Calculated properties

Compound, Symmetry, System, expt., Functional, Remark, m_e* [m₀]
KLi2BN2, I4/mmm, -, -, DFT-PBEsol, -, 0.50
SnGe2SiO8, "C2/m, #12", "+3% biaxial strain in the (001) plane, other dimensions held", -, r2SCAN+D3(BJ), -, 0.25
CsLiMoS4, "F-43m, #216", -, -, DFT-PBE, -, 2.98
Ba2TiSnO6, P4/mmm, -, -, LDA+U, doubtful, 0.46
AlInGa2O6, P-3m1, -, -, DFT-PBE, -, 0.22
cubic perovskite magnesium metatitanate, -, -, -, DFT-PBEsol, -, 0.31
Sc2LuAlO6, "P-6m2, #187", -3% uniaxial strain along [0001], -, DFT-PBEsol, -, 0.62
Ba2SrO3, "P-3m1, #164", -, -, TPSS, -, 0.53
Cd2InGa3O8, R-3m, -, -, DFT-PBEsol, -, 0.18
Zr4HfO10, "R-3m, #166", +2% biaxial strain in the (0001) plane, -, DFT-PBE, -, 0.87
CsPbF2I, "Pmmm, #47", -, -, PBE+D3(BJ), -, 0.48
In3GaSe4, -, "atomically thin sheet, +4.8% uniaxial strain in its plane, at right angles to a shortest lattice vector", -, DFT-PBE, -, 0.17
SnSi3O8, "Immm, #71", -3% biaxial strain in the (001) plane, -, DFT-PBE, -, 0.38
PbCdS2, "P3m1, #156", at 4 GPa, -, GLLB-SC, -, 0.44
InGaAl2O6, "Cm, #8", +0.5% uniaxial strain along [100], -, DFT-PBE, -, 0.30
InGa3P4, R3m, -, -, DFT-PBE, -, 0.09
In3GaTeSe3, "Pm, #6", -0.75% biaxial strain in the (001) plane, -, PBE+D3(BJ), doubtful: the gap is so narrow that the bands may be inverted, 0.06
Lu2ScAlO6, I4/m, -, -, TPSS, -, 0.50
21R-SiC, R3m, +1.6% biaxial strain in the (0001) plane, "unstrained SiC (α, wurtzite, P63mc): electron mass = 0.6 m_e", vdW-DF-C09, -, 0.43
Ga3AlB2N6, "Cm, #8", -, -, DFT-r2SCAN, -, 0.37
Mg2CdZn3O6, P3m1, "+2% biaxial strain in the (11-20) plane, other dimensions held", -, PBEsol+D3, -, 0.23
BaSnZr2O6, Pmm2, +0.5% biaxial strain in the (001) plane, -, DFT-PBEsol, -, 0.81
OsO4, C2/c, -, -, rev-vdW-DF2, -, 2.38
W3MoS7Te, -, "atomically thin sheet, -1.2% biaxial strain in its plane", -, DFT-r2SCAN, -, 0.45
GaAlO3, "Pmn21, #31", -, -, DFT-PBE, -, 0.38
indium monosulfide (InS), "C2/m, #12", -1% biaxial strain in the (001) plane, "unstrained InS (orthorhombic, Pnnm): electron mass = 0.4 m_e", r2SCAN+rVV10, -, 0.33
Mo4S4SeTe3, "Pm, #6", +1% biaxial strain in the (001) plane, -, PBE+D3(BJ), -, 0.68
NaBiO2, "C2/m, #12", -, -, DFT-PBEsol, -, 0.51
HgIn2S4, P-42m, -, -, DFT-PBE, -, 0.16
Sn2ZrTiO6, P4mm, -, -, DFT-PBEsol, -, 0.32
Li2NbAsO6, "R-3, #148", -, -, WC, -, 0.73
BaAl2ZrO6, "P4/mmm, #123", -, -, DFT-PBEsol, -, 0.58